First-principles data

We ran DFT-r2SCAN on zinc pyroarsenate [P-1] and found that its hole mass (harmonic mean over directions) is 2.091 m_e and its median energy of the optical transitions is 10.00 eV.